Formula & Space group & Case & Method & Remark & Result \\
\hline
B$_6$Nb$_2$Y & - & (10-10) film, approximately 14 Å in thickness, {11-20}-oriented in the parent hexagonal frame, vanadium in place of the outermost niobium & DFT-PBEsol & - & density of states within about 0.2 eV of the Fermi energy 0.298 states/eV per atom \\
Ti3GaN & P4/mbm & (100) surface, 5.7 Å film & DFT-r2SCAN & - & surface energy σ 2.2 J m-2 \\
Cr$_3$GaN & R-3m, No. 166 & $\mathrm{Cd_{Ga}}$ center, 1 out of 7 & DFT-r2SCAN & - & a-axis lattice constant 5.381 Å; c-axis lattice parameter 6.591 Å; average bond length at the dopant site (12 nearest neighbors) 2.755 Å; volume change per atom 0.912 % \\
Ta3Cu2AuZn6 & Cmmm & - & DFT-HSE06 & - & enthalpy of formation -0.1 eV atom⁻¹ \\
MoAs2 & C2/m & Si substituting for Mo, 1 in 12 & DFT-HSE06 & - & energy of substitution 3.4 eV \\
BaSrNCl & R3m & (11-20) surface, 7.9 Å film & optB88-vdW & - & VBM depth below vacuum 2.7 eV \\
Zr2ZnN & R-3m & (11-20) surface, 9.8 Å film & DFT-HSE06 & - & density of states within about 0.2 eV of the Fermi energy 0.395 states/eV per atom \\
Ca3AgGa3Sn2 & P-62m & (10-10) surface, 12.5 Å film & DFT-PBEsol & - & surface energy σ 0.8 J m-2 \\
ClHLi$_2$(11-20) slab & R-3m, No. 166 & 8.3 Å thick & r²SCAN+D3(BJ) & - & theoretical VBM–CBM gap 4.1 eV \\
CoMoP & Pnma, No. 62 & neutral $\mathrm{V_{P}}$ center, 24-atom supercell, referenced to the pure elements & DFT-r2SCAN & - & energy of formation 3.5 eV \\
GeTaTi & I4/mmm, No. 139 & neutral $\mathrm{V_{Ti}}$ center, 30-atom supercell, referenced to the pure elements & DFT-r2SCAN & - & energy of formation 3.5 eV \\
TaH2 & Fm-3m & (111) surface, 10.4 Å film & DFT-PBEsol & - & surface energy σ 1.3 J m-2 \\
double perovskite AlCa$_2$O$_6$Ta(010) slab & - & 10.8 Å thick & rev-vdW-DF2 & - & electron affinity χ 2.8 eV \\
ZnHgGeTe4 & C2 & - & optB88-vdW & doubtful: it includes the strain energy of another functional's geometry & energy of mixing ΔE$_{mix}$ (reference states: Hg$_2$GeTe$_4$ and Zn$_2$GeTe$_4$, both in space group I-4) 12.19 meV/atom \\
LuPdAl & P-62m & (10-10) surface, 12.4 Å film & DFT-HSE06 & - & theoretical VBM–CBM gap 0.0 eV \\
AlO$_6$Sc$_3$ & R-3, No. 148 & $\mathrm{P_{O}}$ center (site 2 of 2), 1 out of 24 & DD-r²SCANH & - & theoretical energy separation between the highest filled and lowest empty states 2.718 eV; total magnetization of the cell 1 μ_B; maximum site-projected spin moment 0.474 μ_B \\
Ag$_4$CaP$_2$(001) slab & P4$_2$/mnm, No. 136 & 4.1 Å thick & optB88-vdW & doubtful: it includes the strain energy of another functional's geometry & surface energy σ 0.9 J m-2 \\
L12 Pt$_3$Sn & - & $\mathrm{Co_{Pt}}$ center, 1 out of 24 & DFT-PBEsol & doubtful & total magnetization of the cell 1.431 μ_B \\
CaNi$_4$Sb$_2$(100) slab & P4$_2$/mnm, No. 136 & 3.8 Å thick & DFT-HSE06 & doubtful: it includes the strain energy of another functional's geometry & surface energy σ 1.2 J m-2 \\
CoMn$_3$ & Fm-3m, No. 225 & - & r²SCAN+rVV10 & - & density of states within about 0.2 eV of the Fermi energy 0.793 states/eV per atom; average Fermi velocity 2.315 10⁵ m/s; spin polarisation in the vicinity of the Fermi level -41.25 %; maximum site-projected spin moment 3.839 μ_B \\
Bi$_2$O$_{10}$Se$_3$ & C2/c, No. 15 & $\mathrm{Ni_{Se}}$ center (3-fold site), 1 out of 6 & DFT-HSE06 & doubtful: it includes the strain energy of another functional's geometry & energy of substitution 2.7 eV \\
Ta3W4Mo & R3 & - & DFT-r2SCAN & - & density of states within about 0.4 eV of the Fermi energy 0.714 states/eV per atom \\
AlB2-type scandium diboride & - & $\mathrm{Ga_{Sc}}$ center, with 5.56% gallium & DFT-PBEsol & - & density of states within about 0.4 eV of the Fermi energy 0.279 states/eV per atom \\
ikunolite (Bi$_4$S$_3$) & - & $\mathrm{Te_{S}}$ center (6-fold site), 1 out of 12 & HSE06+D3(BJ) & doubtful: it includes the strain energy of another functional's geometry & energy of substitution 0.9 eV \\
AuS$_2$SeThTl & Cmcm, No. 63 & - & PBE0 & - & median energy of optical excitations 5.973 eV \\
Br$_6$CsRbSn & F-43m, No. 216 & - & r²SCAN+SOC & doubtful: it includes the strain energy of another functional's geometry & energy of mixing ΔE$_{mix}$ (reference states: Rb$_2$SnBr$_6$ and Cs$_2$SnBr$_6$, both in space group Fm-3m) 1.414 meV/atom \\
Ti10VSb5 & C2 & neutral Sb vacancy (next to 8 Ti and 2 V), 32-atom cell & DFT-r2SCAN & doubtful: the average over energy may be far from the value at the Fermi level itself, and can even change the other way & density of states within about 0.4 eV of the Fermi energy 0.970 states/eV per atom \\
Cd$_5$SSe$_2$Te$_2$ & Imm2, No. 44 & - & DFT-PBEsol & - & atomic volume 30 Å^3/atom \\
SiSn(100) slab & Pnnm, No. 58 & film thickness: 12.0 Å, termination: H & DFT-HSE06 & - & VBM depth below vacuum 5.2 eV \\
Cu$_2$O$_3$Si(110) slab & Cmc2$_1$, No. 36 & 4.7 Å thick & DFT-HSE06 & - & VBM depth below vacuum 6.9 eV \\
CuC$_4$N$_2$H$_4$Cl$_2$ & - & $\mathrm{Zn_{Cu}}$ center in a sheet, 1 out of 4 & DFT-HSE06 & - & a-axis lattice constant 3.799 Å; length of lattice vector b 6.892 Å; vertical height h between the lowest and highest atoms 4.109 Å; average bond length at the dopant site (2 nearest neighbors) 2.157 Å; relative change in area per atom -0.722 % \\
Hf$_3$NTi & Amm2, No. 38 & - & DFT-r2SCAN & doubtful: the cell and its end members may not have kept one structure & energy of mixing ΔE$_{mix}$ (reference states: Ti$_4$N and Hf$_4$N, both in space group Cmmm) 27.49 meV/atom \\